We ran DFT-PBE on PbBrCl [No. 113] ((2+2) SL) and found that its atomic volume is 37.1 Å³/atom.

When MgCdZn2O4 [Pm] (2 + 2 superlattice) is calculated with SevenNet-l3i5 (machine-learned potential), the atomic volume is 13.4 Å³/atom.

We ran PET-OMAD-S+D3(BJ) (machine-learned potential) on Mo2W2S4Se3Te [No. 6] ((1+1) SL) and found that its atomic volume is 18.1 Å³/atom.

When CaSb2 (calcium antimonide) [No. 63] is calculated with MACE-MPA-0 (machine-learned potential), the atomic volume is 28.9 Å³/atom.

When BaPtAs (barium platinum arsenide) [No. 194] is calculated with DFT (LDA), the atomic volume is 25.0 Å³/atom.

When the Cu-Ga-Sn compound Cu6GaSn [No. 187] ((1+1) SL) is calculated with DFT-PBE, the atomic volume is 13.8 Å³/atom.

When the Fe-Ni-Co compound Fe2Ni2Co [No. 83] ((1+1) SL) is calculated with SevenNet-l3i5 (machine-learned potential), the atomic volume is 11.1 Å³/atom.

When the Li-Mg compound LiMg [No. 187] ((3+3) SL) is calculated with LAK, the atomic volume is 21.6 Å³/atom.